First-principles data

At the AK13 level, SrCaMgTe3 (C2/c) (remark: doubtful) shows an electron band mass of 0.48 mₑ.
According to TASK, AlRhZrSr (F4̄3m) has an electron band mass of 0.25 mₑ.
According to PBEsol, LiNaK₂Te₂ (P4̄m2) has an electron band mass of 0.22 mₑ.
According to TPSS, CsAsTe2 (R3m) has an electron band mass of 0.12 mₑ.
According to AM05, AuRb₂As (Cmcm) has an electron band mass of 0.38 mₑ.
At the AM05 level, Ga4BAs5 (I-4) shows an electron band mass of 0.07 mₑ.
At the r2SCAN level, ZnSiPSb (Cc) shows an electron band mass of 0.38 mₑ.
According to HSE06, Ca₄MgO₅ (I4/m) (remark: doubtful) has an electron band mass of 0.59 mₑ.
At the TASK level, Hf₂KN₃ (P3̄m1) shows an electron band mass of 0.61 mₑ.
According to LDA, HfMgF₆ (Fm3̄m) has an electron band mass of 0.61 mₑ.
At the mBJ level, Al3BSbAs3 (Amm2) (remark: doubtful) shows an electron band mass of 0.27 mₑ.
At the r2SCAN level, CdRbP (P6₃/mmc) shows an electron band mass of 0.08 mₑ.
According to PBEsol, Au₂ScYO₆ (P2/m) has an electron band mass of 2.96 mₑ.
According to PBEsol, MgGeN2 (P3m1) (remark: doubtful: the gap is so narrow that the bands may be inverted) has an electron band mass of 0.11 mₑ.
At the r2SCAN level, In₄SOTe₄ (Imm2) shows an electron band mass of 0.25 mₑ.
According to PBEsol, AgAuPbO2 (C2/c) has an electron band mass of 0.42 mₑ.